DFT results

Within LAK on r²SCAN geometries, the amorphous phase of In-Ga-Zn-O with 1:2:1 cation stoichiometry (without defects) (remark: such values missed their lab check; a learned potential made the glass) is found to have a mean size of the quadrupole coupling C_Q of ⁶⁷Zn (highest of 4 quenched samples) of 25.5 MHz, a scatter (1σ) of the mean size of the quadrupole coupling C_Q of ⁶⁷Zn (over 4 quenched samples) of 1.6 MHz, a mean size of the quadrupole coupling C_Q of ⁷¹Ga (mean over 4 quenched samples) of 16.5 MHz, a mean size of the quadrupole coupling C_Q of ⁷¹Ga (lowest of 4 quenched samples) of 15.6 MHz, a mean size of the quadrupole coupling C_Q of ⁷¹Ga (highest of 4 quenched samples) of 17.4 MHz and a scatter (1σ) of the mean size of the quadrupole coupling C_Q of ⁷¹Ga (over 4 quenched samples) of 0.9 MHz.
Within HSE06 on r²SCAN geometries, the 12 Zn atoms in amorphous In-Ga-Zn oxide (In:Ga:Zn = 1:4:1) (defect-free, quenched sample 1) (remark: such values missed their lab check; a learned potential made the glass) is found to have a mean abs(C_Q) of Zn-67 over all sites of 23.5 MHz, an average absolute nuclear quadrupole coupling constant (C_Q) of ⁶⁷Zn for the 9 sites with 4-fold oxygen coordination of 26.2 MHz and an average absolute nuclear quadrupole coupling constant (C_Q) of ⁶⁷Zn for the 3 sites with 5-fold oxygen coordination of 15.2 MHz.
Within r2SCAN, the 24 Zn atoms in amorphous InGaZnO4 (non-defective cell, melt-quench realization 8) (remark: such values missed their lab check; a learned potential made the glass) is found to have a mean abs(C_Q) of Zn-67 over all sites of 24.1 MHz, an average absolute nuclear quadrupole coupling constant (C_Q) of ⁶⁷Zn for the 19 sites with 4-fold oxygen coordination of 23.0 MHz and an average absolute nuclear quadrupole coupling constant (C_Q) of ⁶⁷Zn for the 4 sites with 5-fold oxygen coordination of 21.7 MHz.
The 14 Zn atoms in amorphous In-Ga-Zn oxide (In:Ga:Zn = 3:1:1) (defect-free, quenched sample 3) was studied in LAK on r²SCAN geometries (remark: such values missed their lab check; a learned potential made the glass), where its mean abs(C_Q) of Zn-67 over all sites equals 25.7 MHz and its average absolute nuclear quadrupole coupling constant (C_Q) of ⁶⁷Zn for the 12 sites with 4-fold oxygen coordination equals 25.4 MHz.
The 14 Zn atoms in amorphous In-Ga-Zn oxide (In:Ga:Zn = 2:2:1) (defect-free, quenched sample 7) was studied in r2SCAN (remark: such values missed their lab check; a learned potential made the glass), where its mean abs(C_Q) of Zn-67 over all sites equals 20.5 MHz and its average absolute nuclear quadrupole coupling constant (C_Q) of ⁶⁷Zn for the 11 sites with 4-fold oxygen coordination equals 18.4 MHz.
The 24 Zn atoms in amorphous phase of In-Ga-Zn-O with 3:1:2 cation stoichiometry (non-defective cell, melt-quench realization 4) was studied in r2SCAN (remark: such values missed their lab check; a learned potential made the glass), where its mean abs(C_Q) of Zn-67 over all sites equals 20.9 MHz, its average absolute nuclear quadrupole coupling constant (C_Q) of ⁶⁷Zn for the 18 sites with 4-fold oxygen coordination equals 21.3 MHz and its average absolute nuclear quadrupole coupling constant (C_Q) of ⁶⁷Zn for the 6 sites with 5-fold oxygen coordination equals 19.6 MHz.
The 18 Zn atoms in amorphous phase of In-Ga-Zn-O with 2:1:1 cation stoichiometry (non-defective cell, melt-quench realization 5) was studied in r2SCAN (remark: such values missed their lab check; a learned potential made the glass), where its mean abs(C_Q) of Zn-67 over all sites equals 20.0 MHz and its average absolute nuclear quadrupole coupling constant (C_Q) of ⁶⁷Zn for the 16 sites with 4-fold oxygen coordination equals 19.3 MHz.
The 24 Zn atoms in amorphous Ga-Zn oxide (Ga:Zn = 2:1) (defect-free, quenched sample 1) was studied in HSE06 on r²SCAN geometries (remark: such values missed their lab check; a learned potential made the glass), where its mean abs(C_Q) of Zn-67 over all sites equals 22.4 MHz, its average absolute nuclear quadrupole coupling constant (C_Q) of ⁶⁷Zn for the 18 sites with 4-fold oxygen coordination equals 21.5 MHz and its average absolute nuclear quadrupole coupling constant (C_Q) of ⁶⁷Zn for the 4 sites with 5-fold oxygen coordination equals 21.1 MHz.
Within r2SCAN, the 48 Zn atoms in gallium zinc oxide (amorphous, 1 Ga per 2 Zn) (non-defective cell, melt-quench realization 2) (remark: such values missed their lab check; a learned potential made the glass) is found to have a mean abs(C_Q) of Zn-67 over all sites of 21.9 MHz, an average absolute nuclear quadrupole coupling constant (C_Q) of ⁶⁷Zn for the 43 sites with 4-fold oxygen coordination of 21.9 MHz and an average absolute nuclear quadrupole coupling constant (C_Q) of ⁶⁷Zn for the 5 sites with 5-fold oxygen coordination of 21.6 MHz.
Within HSE06 on r²SCAN geometries, the 36 Zn atoms in amorphous In-Ga-Zn oxide (In:Ga:Zn = 2:1:3) (defect-free, quenched sample 2) (remark: such values missed their lab check; a learned potential made the glass) is found to have a mean abs(C_Q) of Zn-67 over all sites of 20.0 MHz, an average absolute nuclear quadrupole coupling constant (C_Q) of ⁶⁷Zn for the 26 sites with 4-fold oxygen coordination of 20.3 MHz and an average absolute nuclear quadrupole coupling constant (C_Q) of ⁶⁷Zn for the 9 sites with 5-fold oxygen coordination of 19.3 MHz.
The 12 Zn atoms in amorphous phase of In-Ga-Zn-O with 2:3:1 cation stoichiometry (non-defective cell, melt-quench realization 1) was studied in r2SCAN (remark: such values missed their lab check; a learned potential made the glass), where its mean abs(C_Q) of Zn-67 over all sites equals 21.5 MHz, its average absolute nuclear quadrupole coupling constant (C_Q) of ⁶⁷Zn for the 5 sites with 4-fold oxygen coordination equals 25.4 MHz and its average absolute nuclear quadrupole coupling constant (C_Q) of ⁶⁷Zn for the 6 sites with 5-fold oxygen coordination equals 18.2 MHz.
The 36 Zn atoms in amorphous phase of In-Ga-Zn-O with 5:1:6 cation stoichiometry (non-defective cell, melt-quench realization 1) was studied in r2SCAN (remark: such values missed their lab check; a learned potential made the glass), where its mean abs(C_Q) of Zn-67 over all sites equals 20.4 MHz, its average absolute nuclear quadrupole coupling constant (C_Q) of ⁶⁷Zn for the 23 sites with 4-fold oxygen coordination equals 19.0 MHz and its average absolute nuclear quadrupole coupling constant (C_Q) of ⁶⁷Zn for the 11 sites with 5-fold oxygen coordination equals 17.9 MHz.